Calculated properties

yttrium hypocarbide electride | DFT-LDA | product of resistivity and electron mean free path in the ab plane: 14.06 10⁻¹⁶ Ω m² | c-axis resistivity–mean free path product: 26.85 10⁻¹⁶ Ω m²
hcp metallic silver (P6₃/mmc), at a pressure of 1.5 GPa | DFT-LDA | product of resistivity and electron mean free path in the ab plane: 7.694 10⁻¹⁶ Ω m² | c-axis resistivity–mean free path product: 8.405 10⁻¹⁶ Ω m²
fcc palladium, +2.25% (001) biaxial strain, out-of-plane dimension fixed | GGA-PBEsol | product of resistivity and electron mean free path in the ab plane: 4.144 10⁻¹⁶ Ω m² | c-axis resistivity–mean free path product: 4.197 10⁻¹⁶ Ω m² | strain energy per atom: 18.51 meV per atom | average of the two in-plane principal stresses (tension taken as positive): 8.302 GPa
gamma-molybdenum monocarbide, at a pressure of 20 GPa | r2SCAN meta-GGA | product of resistivity and electron mean free path in the ab plane: 15.35 10⁻¹⁶ Ω m² | c-axis resistivity–mean free path product: 19.12 10⁻¹⁶ Ω m²